DFT results

CsUBS4 [P21/m] | r2SCAN meta-GGA | mean Bader charge (Cs): 0.84 e | mean Bader charge (U): 2.15 e | mean Bader charge (B): 1.56 e | mean Bader charge (S): -1.14 e
triclinic C11H12ClO4P [P-1] | r2SCAN+rVV10 | bulk modulus: 13 GPa
tetragonal Ga2Hf [I4_1/amd] | r2SCAN meta-GGA | field gradient Vzz (Hf): -6.02 ×10²¹ V/m² | field gradient's asymmetry (Hf): 0.36 | quadrupole coupling size (Hf): 490 MHz | highest NQR line (Hf): 104 MHz
orthorhombic AlPd6Ti5 [Immm] | r2SCAN meta-GGA | volume: 15.3 Å³/atom
triclinic CaBaAs2O7 [P-1] | r2SCAN meta-GGA | energy above hull: 0.0 meV/atom | cohesive energy: 4.99 eV/atom | density: 4.41 g/cm³
cubic Co3Mn [Fm-3m] | r2SCAN meta-GGA | colour CIELAB (L*): 83 | colour CIELAB (a*): 2 | colour CIELAB (b*): 5 | colour CIELAB (C*): 5
Ba3V2S7 [P63] | r2SCAN+rVV10 | net moment: 0.17 μB/atom
orthorhombic Ta5Hf [Cmmm] | r2SCAN meta-GGA | states at the Fermi level per eV per atom of its element (Hf 5d): 1.08 | states at the Fermi level per eV per atom of its element (Ta 5d): 1.08